Task: estimate the r2SCAN+rVV10 result for the band of the C-H stretch of CH3 bonded to Ga and Mo (the lower in wavenumber of 2 such; one mode per cell) at the reacting site after the step GaMe3 → GaMe2* + Me* on bare Mo(110) surface (supercell cross-section 1.1 nm²) (remark: not checked against measurements; the product may have lower forms).
Answer: out-of-plane IR intensity per cell 0.7 km/mol